Calculated properties

We ran RPBE ΔSCF on r2SCAN+rVV10 geometries on a C atom (bonded to 2 H, C and I) of intact adsorbed EtI on bare (0001)-oriented ruthenium surface (areal coverage of 0.99 per square nanometer) (remark: not checked against measurements; at best metastable, as a reacted form is lower) and found that its core-level C 1s binding-energy shift (relative to C bonded to 2 H, C and I in gaseous EtI, after adding the adsorbate-free surface's work function) is -2.74 eV.
When a C atom (in CH3AlCl; bonded to 3 H and Al) of reacted AlMe2Cl (split into CH3AlCl (on O) and CH3 (on Si)) on dried amorphous SiO2, with strained, exposed Si and 1.4 free OH per nm² (coverage 0.69 per nm²) is calculated with PBEsol ΔSCF on r2SCAN+rVV10 geometries (remark: not checked against measurements; one small patch, and a learned potential made the glass; the surface is metastable, as it has a lower form; other products may be lower), the core-level C 1s binding-energy shift (relative to C bonded to 3 H and Al in gaseous AlMe2Cl) is 0.09 eV.
We ran HSE06 ΔSCF on r2SCAN+rVV10 geometries on a C atom (bonded to 2 H, C and Ru) of intact adsorbed (2,4-dimethylpentadienyl)(ethylcyclopentadienyl)ruthenium on hydroxylated monoclinic HfO2(-111), with 2.3 terminal OH and 2.3 bridging OH per nm² (coverage 0.76 per nm²) (remark: not checked against measurements) and found that its core-level C 1s binding-energy shift (relative to C bonded to 2 H, C and Ru in gaseous Ru(EtCp)(dmpd)) is -0.11 eV.
We ran PBEsol ΔSCF on r2SCAN+rVV10 geometries on a C atom (bonded to H, C and N; 2.2 Å above the adsorbate-free surface's top heavy atom) of intact adsorbed imidazole on amorphous Al2O3 with 7.2 OH per nm² (coverage 0.90 per nm²) (remark: not checked against measurements; one small patch, and a learned potential made the glass; the surface is metastable, as it has a lower form) and found that its core-level C 1s binding-energy shift (relative to C bonded to H, C and N in gaseous imidazole, 1.37 and 1.37 Å from its heavy neighbours) is 0.53 eV.
We ran PBEsol ΔSCF on r2SCAN+rVV10 geometries on a C atom (in C9H24N3Zr; bonded to 3 H and C; one of 3 alike) of the adsorbed product of the step O-H* + Zr(NEtMe)4 → O-Zr(NEtMe)3* + HNEtMe on hydroxylated (-111) surface of monoclinic ZrO2 with 4.5 bridging OH groups per nm² (areal coverage of 0.75 per square nanometer) (remark: not checked against measurements; the product may have lower forms) and found that its core-level C 1s binding-energy shift (relative to C bonded to 3 H and C in gaseous Zr(NEtMe)4) is -0.87 eV.
We ran r2SCAN ΔSCF on r2SCAN+rVV10 geometries on a C atom (in C5H5; bonded to H and 2 C, and to 2 Mo of the surface; one of 4 alike) of the adsorbed product of the step RuCp2 → Ru(C5H5)* + C5H5* on bare (110)-oriented molybdenum surface (areal coverage of 0.89 per square nanometer) (remark: not checked against measurements; the product may have lower forms) and found that its core-level C 1s binding-energy shift (relative to C bonded to H, 2 C and Ru in gaseous RuCp2, after adding the adsorbate-free surface's work function) is -1.21 eV, its initial-state part of the C 1s shift (relative to C bonded to H, 2 C and Ru in gaseous RuCp2, after adding the adsorbate-free surface's work function) is 1.38 eV and its final-state (screening) part of the C 1s shift (relative to C bonded to H, 2 C and Ru in gaseous RuCp2, after adding the adsorbate-free surface's work function) is -2.59 eV.
We ran HSE06 ΔSCF on r2SCAN+rVV10 geometries on a C atom (bonded to 3 H and Al; one of 3 alike) of intact adsorbed AlMe3 on Si(100)-(2×1), with one OH and one H on each dimer, and every OH on the same side of the row (coverage 0.85 per nm²) (remark: not checked against measurements; at best metastable, as a reacted form is lower) and found that its core-level C 1s binding-energy shift (relative to C bonded to 3 H and Al in gaseous AlMe3) is -2.28 eV.